Calculated properties

Within r2SCAN-D4//ωB97X-D3(BJ), the gas-phase dissociation Rh(EtCp)(cod) → Rh(cod) + EtCp (cod: 1,5-cyclooctadiene) (remark: not checked against measurements) is found to have a bond dissociation energy at 0 K of 3.87 eV. A surface F atom (bonded to Al; 0.3 Å above the adsorbate-free surface's top heavy atom) beside intact adsorbed aniline on amorphous Al₂O₃ surface at a coverage of 7.2 F atoms per nm² (coverage 0.90 × 10¹⁴ cm⁻²) was studied in r2SCAN on r2SCAN+rVV10 geometries (remark: one small patch, and a learned potential made the glass; the surface is metastable, as it has a lower form; a bond of the surface opens), where its Bader charge of F (ground state) equals -0.86 e and its Bader charge of F (with the core hole, counting its charge) equals 0.00 e. A Zn atom (bonded to 4 O at 1.87 to 2.12 Å) in amorphous In-Ga-Zn oxide (In:Ga:Zn = 2:1:2) (defect-free, quenched sample 2) was studied in r²SCAN (remark: such values missed their lab check; a learned potential made the glass; the sign means little, as η is near 1), where its quadrupole coupling C_Q of ⁶⁷Zn equals -33.3 MHz and its field-gradient asymmetry η equals 0.99. Within LDA, a 4-layer stack of WSe2 in AbA BcB CaC AbA stacking (sites lettered from the bottom, anions in capitals, doped by two symmetric gates, carriers at 300 K, atoms held fixed, steps are vacuum above minus below, each extrapolated to the plane midway between the outermost atoms) (remark: the same calculation in r2SCAN+rVV10 missed its lab check) is found to have an electrostatic potential step with 3×10¹³ holes per cm² of -75.6 mV, an electrostatic potential step with 1×10¹³ holes per cm² of -142.9 mV, an electrostatic potential step with 0.3×10¹³ holes per cm² of -180.0 mV, an electrostatic potential step with no carriers of -198.4 mV, an electrostatic potential step with 0.3×10¹³ electrons per cm² of -178.5 mV and an electrostatic potential step with 1×10¹³ electrons per cm² of -138.0 mV. Within r2SCAN ΔSCF on r2SCAN+rVV10 geometries, a surface O atom (bonded to H and Si; level with the surface's top heavy atom; one of 4 alike) of (100) surface of Si₀.₅Ge₀.₅ with each dimer capped by OH at silicon and H at germanium, the groups alternating sides along the row (remark: one random arrangement of the alloy) is found to have a core-level O 1s binding energy (from the vacuum level, calibrated to one measured line) of 536.54 eV. Within RPBE on r2SCAN+rVV10 geometries, one Li atom on free-standing monolayer 1H-WS2 with one W vacancy (remark: not checked against measurements; leaving the opening costs more) is found to have a barrier to pass through the sheet from its deepest site of 0.75 eV. Within optB88-vdW//rev-vdW-DF2, the Pt₂Si(213) surface in #139 (outer planes as cut: Pt/Si/Pt/Pt at depths of 0.0/0.3/0.7/1.3 Å, axes: 4.0 × 4.0 × 6.0 Å) (remark: not checked against measurements) is found to have a work function of 5.4 eV. When Pt2Si (I4/mmm) is measured, the work function is 5.6 eV. Within CCSD(T)//PBE0-D3(BJ), the gas-phase reaction OsO2 → OsO + O (remark: not checked against measurements; spin-orbit coupling is treated only roughly; a ground state's spin is unsure; a large T1 diagnostic; the program warned about an electronic state) is found to have a bond dissociation enthalpy at 298 K of 671.9 kJ/mol. gaseous CI2 (name: diiodomethylene) was studied in B2GP-PLYP-D3(BJ)//ωB97X-D3(BJ), where its electronic energy of the triplet relative to the singlet equals 0.33 eV. the gas-phase reaction SiF2I2 → SiF2I + I was studied in a collision-limit estimate on ωB97M(2)//PBE0-D3(BJ) with Lindemann falloff (remark: not checked against measurements), where its log10 of an upper bound on the rate constant in s⁻¹ (300 °C, in 100 Pa of N2) equals -12.9. Within PBEsol ΔSCF on r2SCAN+rVV10 geometries, a Ga atom (bonded to O of the surface) of reacted GaMe (split into GaHO (with OH from the slab, with no bond to the surface) and CH3 (on Si)) on α-cristobalite SiO₂(101) surface with 4.9 single silanol groups per nm² (coverage 0.61 × 10¹⁴ cm⁻²) (remark: its lab check passed, but had no case like this; its calibration, in a metal, may not carry over; other products may be lower) is found to have a core-level Ga 2p3/2 binding energy (from the vacuum level of the adsorbate-free surface, calibrated to one measured line) of 1123.86 eV. Within RPBE, Zn(Ti) in NTi (remark: not checked against measurements) is found to have an isotropic principal value of the elastic dipole (positive if it expands the crystal) of 2.1 eV. the Ta(110) surface in #229 (assuming the surface does not reconstruct) was studied in RPBE on rescaled PBEsol geometries (remark: not checked against measurements), where its surface energy equals 2.2 J/m². In the lab, Ta (bcc, Im-3m) shows a mean surface energy of 2.9 J/m² (best value, extrapolated to 0 K). Within r2SCAN + a Boltzmann size-effect model, Al₆Re in #63 ((001) surface orientation, in-plane transport direction orthogonal to [110], no grain boundaries, purely diffuse surface scattering) (remark: not checked against measurements; its bulk resistivity comes from a calculation that missed its lab check) is found to have a square-wire resistivity at 295 K (5 nm wide) of 139 μΩ cm, a square-wire resistivity at 295 K (10 nm wide) of 97.3 μΩ cm and a square-wire resistivity at 295 K (20 nm wide) of 77.0 μΩ cm. A surface Cu atom (bonded to 9 Cu, and to I of the adsorbate; 0.2 Å below the adsorbate-free surface's top heavy atom) beside intact adsorbed IF5 on clean Cu(111) (coverage 1.14 × 10¹⁴ cm⁻²) was studied in PBEsol ΔSCF on r2SCAN+rVV10 geometries (remark: its lab check passed, but had no case like this; partly dissociated, with a bond stretched by over 18%), where its core-level Cu 2p3/2 binding energy (from the Fermi level, calibrated to one measured line) equals 933.07 eV and its core-level Cu 2p3/2 binding-energy shift (relative to the substrate's own line) equals 0.26 eV. A Zn atom (bonded to 5 O; 3.74 Å from the defect) at an O vacancy (charge 0; the missing O was bonded to 3 In; nearest metals In at 1.8 Å, In at 1.8 Å, In at 2.1 Å, Ga at 3.6 Å and Zn at 3.7 Å) in amorphous In-Ga-Zn oxide (In:Ga:Zn = 3:1:2) was studied in HSE06 on r2SCAN geometries (remark: such values missed their lab check; a learned potential made the glass), where its quadrupole coupling C_Q of ⁶⁷Zn equals 12.5 MHz. Within r2SCAN+rVV10 on r2SCAN geometries, an extra Cu atom in organosilicate glass (SiCOH) with one methyl group to each Si (total charge +2, EF halfway between the band edges, sample mean over cells with the metal at each cell's lowest-energy site) (remark: not checked against measurements; the glass is a bond-switching model) is found to have a solution energy (against bulk Cu) of 5.57 eV and a solution energy (against a free Cu atom) of 1.44 eV. Within r²SCAN, O_i defect in amorphous In-Ga oxide, cation ratio In:Ga = 1:1 (charge 0, as a peroxide ion, with O bonded to In at 2.19 Å, In at 2.24 Å, Ga at 2.33 Å, and O bonded to Ga at 1.87 Å, In at 2.36 Å) (remark: a learned potential made the glass) is found to have a O-O bond length of 1.504 Å, a highest harmonic wavenumber of the defect's atoms, with the host held of 859 cm-1 and a mean Bader charge of that O of -0.71 e. Within HSE06 on r2SCAN geometries, a Ga atom (bonded to 4 O at 1.80 to 1.94 Å) in amorphous InGaZnO4 of low density (5.53 g/cm³) (defect-free, quenched sample 2) (remark: such values missed their lab check; a learned potential made the glass; the sign means little, as η is near 1) is found to have a quadrupole coupling C_Q of ⁷¹Ga of -22.3 MHz. Within rev-vdW-DF2, CH₃C(CH)NH₂_ads → CH₃C(CH)NH_ads + H_ads on silicon-terminated CoSi₂(111) is found to have a N-H distance in the transition state (breaking bond) of 1.30 Å, a magnitude of the transition state's imaginary frequency (rigid slab) of 1406 cm-1, a net Bader charge on the adsorbate in the transition state of -0.82 e and a zero-point correction to the forward barrier of -0.19 eV. The etch step *HfF4 + *O + HF(g) + HF(g) → *HfF4-F + *O-H + HF(g) (HF splitting its H-F bond over HfF4 and O, with a second HF as the proton's relay) on amorphous HfO₂ (6.7 F nm⁻²) (initial bond lengths at one Hf site: Hf–O 1.96, 2.03, 2.03 Å, Hf–F 2.16, 2.18, 2.25, 2.43 Å, cell area 1.19 nm²) was studied in r2SCAN+rVV10 (remark: one patch of a glass that a learned potential made; one site of one small amorphous model; the surface is metastable, as it has a lower form), where its zero-point correction to the co-adsorption energy of both molecules before reaction equals 0.13 eV. Within LAK + Boltzmann transport with a constant mean free path, HgNa₂Pb in #63 (r2SCAN-relaxed structure, c < b < a) (remark: the same calculation in r2SCAN missed its lab check; a component's sign depends on the scattering that is assumed; so anisotropic that a polycrystal's value can lie far from the mean) is found to have an ordinary weak-field Hall coefficient at 295 K (negative if electron-like) (field along a) of 19.7 ×10⁻¹⁰ m³/C, an ordinary weak-field Hall coefficient at 295 K (negative if electron-like) (field along b) of 110 ×10⁻¹⁰ m³/C, an ordinary weak-field Hall coefficient at 295 K (negative if electron-like) (field along c) of 129 ×10⁻¹⁰ m³/C and an ordinary weak-field Hall coefficient at 295 K (negative if electron-like) (averaged over directions) of 86.2 ×10⁻¹⁰ m³/C. Within r²SCAN, interstitial O in wurtzite AlN in P63mc (in the lowest form on its migration path) (remark: not checked against measurements) is found to have a lowest principal value of the elastic dipole (positive if it expands the crystal) (charge -2, Fermi level at the valence band top) of 3.8 eV, a middle principal value of the elastic dipole (positive if it expands the crystal) (charge -2, Fermi level at the valence band top) of 20.8 eV and a highest principal value of the elastic dipole (positive if it expands the crystal) (charge -2, Fermi level at the valence band top) of 20.8 eV. Within r2SCAN+rVV10, P21/c Hf₀.₅Zr₀.₅O₂ with 6.25% of the cations replaced by La and 6.25% by Ta (zero stress, one Hf₁₄Zr₁₄La₂Ta₂O₆₄ special quasirandom structure (SQS)) (remark: not checked against measurements) is found to have a shortest edge of the pseudocubic cell of 5.143 Å, a middle edge of the pseudocubic cell of 5.238 Å and a longest edge of the pseudocubic cell of 5.293 Å.